DFT results

formula & system & theory & remark & result \\
\hline
amorphous Al2O3 surface bearing 7.2 OH groups per nm² & reaction O-H* + AlMe2(OiPr) → O-AlMe(OiPr)* + CH4 (AlMe2(OiPr) = isopropoxodimethylaluminium), surface cell area 1.11 nm², p = 10 Pa & transition-state theory on HSE06-D3(BJ)//r²SCAN+rVV10 & r2SCAN+rVV10 missed its lab check on sticking probabilities; includes a surface proton's move; one patch of a glass that a learned potential made; the slab has a lower form; with estimated vibrations & log10 k_fwd (k_fwd in s⁻¹, adsorbed reactant) at 250 °C 6.2 \\
amorphous HfO2 surface bearing 6.7 OH groups per nm² & reaction Ti(NMe2)4 → Ti(NMe2)3* + NMe2* (Ti(NMe2)4 = tetrakis(dimethylamido)titanium), surface cell area 1.19 nm², p = 10 Pa & transition-state theory on ωB97M-V//r²SCAN+rVV10 & r2SCAN+rVV10 missed its lab check on sticking probabilities; a lower path may exist; includes a rearrangement of the surface; one patch of a glass that a learned potential made; with estimated vibrations & log10 k_fwd (k_fwd in s⁻¹, adsorbed reactant) at 250 °C 3.1 \\
a-Si3N4 with an areal density of 4.3 per nm² for NH2 and 4.3 per nm² for NH & reaction Ru(dmbd)(CO)3 → Ru(dmbd)(CO)2* + CO (Ru(dmbd)(CO)3 = tricarbonyl(2,3-dimethylbutadiene)ruthenium) at a full inhibitor layer of acetylacetone (enol) (bound by Hacac + NH2* → C5H7O2* + NH3; 3.4 per nm²), less one molecule per cell,, surface cell area 1.16 nm², p = 10 Pa & transition-state theory on rev-vdW-DF2//r²SCAN+rVV10 & not checked against measurements; a higher saddle may lie on the way; a spectator ligand has slipped on or left its metal; from a constrained structure, not a true saddle; its edge-sharing tetrahedra may be unusually reactive; one patch of a glass that a learned potential made; the constraint may raise the top; the slab has a lower form; the true top may be higher; with estimated vibrations & log10 k_fwd (k_fwd in s⁻¹, adsorbed reactant) at 250 °C -22.8 \\
clean Ru(0001) surface & reaction CoCp(CO)2 → C7H4CoO2* + H* (by C-H scission; CoCp(CO)2 = dicarbonyl(cyclopentadienyl)cobalt) at a full inhibitor layer of bis(dimethylamino)dimethylsilane (bound by SiMe2(NMe2)2 → SiC6H17N2* + ½ H2; 1.9 per nm²), surface cell area 1.57 nm², p = 10 Pa & transition-state theory on optB88-vdW//r²SCAN+rVV10 & not checked against measurements; an unconfirmed saddle; the inhibitors move aside, over an unknown barrier; with estimated vibrations & log10 k_fwd (k_fwd in s⁻¹, adsorbed reactant) at 250 °C -1.7 \\
amorphous SiO2 surface bearing 4.1 OH groups per nm² & reaction O-[C4H12NSi]* + MoO2Cl2 → O-MoOCl2(O[C4H12NSi])* at a full inhibitor layer of bis(dimethylamino)dimethylsilane (bound by SiMe2(NMe2)2 + H* → SiC4H12N* + C2H7N; 2.1 per nm²), less one molecule per cell,, surface cell area 1.45 nm², p = 10 Pa & transition-state theory on optB88-vdW//r²SCAN+rVV10 & not checked against measurements; from a constrained structure, not a true saddle; one patch of a glass that a learned potential made; the reference layer relaxed to a lower form; the slab has a lower form; with estimated vibrations & log10 k_fwd (k_fwd in s⁻¹, adsorbed reactant) at 400 °C 1.2 \\
amorphous Ta2O5 surface bearing 4.7 OH groups per nm² & reaction SiMe2(NMe2)2 → SiMe2(NMe2)* + NMe2* (SiMe2(NMe2)2 = bis(dimethylamino)dimethylsilane), surface cell area 1.27 nm², p = 10 Pa & transition-state theory on rev-vdW-DF2//r²SCAN+rVV10 & this method missed its lab check on sticking probabilities; one patch of a glass that a learned potential made; the slab has a lower form; with estimated vibrations & log10 k_fwd (k_fwd in s⁻¹, adsorbed reactant) at 250 °C 3.8 \\
clean W(110) surface & reaction [I]* + Hf(NMe2)4 → NMe2* + [I]Hf(NMe2)3 (Hf(NMe2)4 = tetrakis(dimethylamido)hafnium) at a full inhibitor layer of iodoethane (bound by EtI → C2H4* + I* + ½ H2; 2.7 per nm²), less one molecule per cell,, surface cell area 1.48 nm², p = 10 Pa & transition-state theory on rev-vdW-DF2//r²SCAN+rVV10 & not checked against measurements; from a constrained structure, not a true saddle; the reference layer relaxed to a lower form; with estimated vibrations & log10 k_fwd (k_fwd in s⁻¹, adsorbed reactant) at 250 °C 1.1 \\
hydroxylated monoclinic ZrO2(-111), with 4.5 bridging OH per nm² & reaction [C5H13O2Si]* + Hf(NMe2)4 → NMe2* + [C5H13O2Si]Hf(NMe2)3* (Hf(NMe2)4 = tetrakis(dimethylamido)hafnium) at a full inhibitor layer of trimethoxy(propyl)silane (bound by Si(nPr)(OMe)3 + H* → SiC5H13O2* + CH4O; 2.3 per nm²), 1.33 nm² cell, gas at 10 Pa & transition-state theory on ωB97M-V//r²SCAN+rVV10 & not checked against measurements; from a constrained structure, not a true saddle; with estimated vibrations & log10 k_fwd (k_fwd in s⁻¹, adsorbed reactant) at 250 °C -28.2 \\
clean Mo(110) surface & reaction Ru(tmm)(CO)3 → Ru(tmm)(CO)2* + CO* (Ru(tmm)(CO)3 = tricarbonyl(trimethylenemethane)ruthenium) at a full inhibitor layer of acetic acid (bound by AcOH → C2H3O* + O* + ½ H2; 3.9 per nm²), less one molecule per cell,, surface cell area 1.54 nm², p = 10 Pa & transition-state theory on rev-vdW-DF2//r²SCAN+rVV10 & not checked against measurements; from a constrained structure, not a true saddle; the inhibitors move aside, over an unknown barrier; the top may be a constrained point on the way into the layer; with estimated vibrations & log10 k_fwd (k_fwd in s⁻¹, adsorbed reactant) at 250 °C -0.9 \\
bare TiN(100) & reaction ZrCl4 → ZrCl3* + Cl* at a full inhibitor layer of butanethiol (bound by BuSH → C4H9S* + ½ H2; 5.6 per nm²), 1.78 nm² cell, gas at 10 Pa & transition-state theory on optB88-vdW//r²SCAN+rVV10 & not checked against measurements; from a constrained structure, not a true saddle; other bonds change too; the inhibitors move aside, over an unknown barrier; the reference layer relaxed to a lower form; the top may be a constrained point on the way into the layer; with estimated vibrations & log10 k_fwd (k_fwd in s⁻¹, adsorbed reactant) at 250 °C -17.1 \\